Calculated properties

When Zn2SiO4 in I-42d is calculated with HSE, the calculated Eg^dir is 4.76 eV, the mass density is 4.63 g/cm^3 and the formation energy ΔEcp relative to the most competing phases is 26 meV/atom. Experiment gives Zn2SiO4 (rhombohedral, R-3) a density of 4.2 g/cm³. Experiment gives Zn2SiO4 (willemite, R-3) a band gap of 5.4 eV.
We ran G0W0@r²SCAN on rhombohedral Li₂MgTaNb₃O₈ in R3̄m, rhombohedral (gap: G0W0) and found that its minimum vertical gap from one-shot GW before the excitonic correction is 2.63 eV.
When the rhombohedral CuZnS₂(011̄5) surface in R3m, rhombohedral is calculated with r²SCAN, the surface energy γ is 0.6 J m-2.
When trigonal Mg₃Al₄N₆ in P3̄m1, trigonal is calculated with r²SCAN, the mass density is 3.10 g/cm^3, the formation energy ΔEcp relative to the most competing phases is 191 meV/atom and the cohesion energy is 4.88 eV/atom. In the lab, Mg3Al4N6 (hexagonal) shows a density of 3.1 g/cm³.